First-principles data

Task: estimate the r²SCAN+rVV10 with HSE06 band edges result for a Hf$_{2}$Si(101) (I4/mcm)/RbSmS$_{2}$(10$\bar{1}$1) (R$\bar{3}$m) Schottky contact, lattice match 2 (remark: this method failed a lab check: a barrier's change between two metals on one substrate; 4f levels left out).
Answer: electron Schottky barrier 0.140 eV and hole Schottky barrier 2.95 eV

Q: What does r²SCAN+rVV10 with HSE06 band edges give for a FeCo(110) (Pm$\bar{3}$m)/AgLaOS(001) (P4/nmm) Schottky contact (remark: this method failed a lab check: a barrier's change between two metals on one substrate)?
A: The electron Schottky barrier is 1.71 eV and the hole Schottky barrier is 0.684 eV.

Q: What does r²SCAN+rVV10 with HSE06 band edges give for a Pt$_{2}$Te$_{3}$(0001) (R$\bar{3}$m)/MoSe$_{2}$(0001) (P6$_{3}$/mmc) Schottky contact (remark: this method failed a lab check: a barrier's change between two metals on one substrate)?
A: The electron Schottky barrier is 0.633 eV and the hole Schottky barrier is 0.768 eV.

Task: estimate the r²SCAN+rVV10 with HSE06 band edges result for a Cu$_{3}$Al(100) (Pmmn)/CaF$_{2}$(111) (Fm$\bar{3}$m) Schottky contact (remark: this method failed a lab check: a barrier's change between two metals on one substrate).
Answer: electron Schottky barrier 3.29 eV and hole Schottky barrier 6.20 eV

Q: What does r²SCAN with HSE06 band edges give for Sb on SiGe(110)?
A: The electron Schottky barrier is 0.630 eV and the hole Schottky barrier is 0.404 eV.

Q: What does r²SCAN+rVV10 with HSE06 band edges give for Pm-3m PrHg(100) on Cc Cu2SiS3(010) (remark: this method failed a lab check: a barrier's change between two metals on one substrate; 4f levels left out)?
A: The electron Schottky barrier is 0.806 eV and the hole Schottky barrier is 1.70 eV.

Task: estimate the r²SCAN+rVV10 with HSE06 band edges result for V(110) on Y2O3(110) (bixbyite structure).
Answer: electron Schottky barrier 1.41 eV

Q: What does r²SCAN with HSE06 band edges give for PdSi on AlGaAs2(001) (remark: this method failed a lab check: a barrier's change between two contacts on one III–V crystal; this method failed a lab check: a barrier's change between two nitrides or other such compounds on Si or Ge)?
A: The electron Schottky barrier is 1.03 eV and the hole Schottky barrier is 0.713 eV.

Q: What does r²SCAN+rVV10 with HSE06 band edges give for a TaNi$_{2}$(110) (I4/mmm)/Si$_{3}$N$_{4}$(0001) (P6$_{3}$/m) Schottky contact (remark: this method failed a lab check: a barrier's change between two metals on one substrate)?
A: The electron Schottky barrier is 4.16 eV and the hole Schottky barrier is 1.63 eV.

Task: estimate the r²SCAN with HSE06 band edges result for a MoSi$_{2}$/InAlP$_{2}$(110) Schottky junction (remark: this method failed a lab check: a barrier's change between two contacts on one III–V crystal; this method failed a lab check: a barrier's change between two nitrides or other such compounds on Si or Ge).
Answer: electron Schottky barrier 1.00 eV and hole Schottky barrier 1.23 eV

Task: estimate the r²SCAN+rVV10 with HSE06 band edges result for a Cu(100) (Fm$\bar{3}$m)/Gd$_{3}$NbO$_{7}$(010) (Cmcm) Schottky contact (remark: this method failed a lab check: a barrier's change between two metals on one substrate; 4f levels left out).
Answer: electron Schottky barrier 1.24 eV and hole Schottky barrier 3.02 eV

Task: estimate the r²SCAN+rVV10 with HSE06 band edges result for the interface between Mo(110) and tetragonal zirconia-type HfO$_{2}$(101).
Answer: electron Schottky barrier 2.03 eV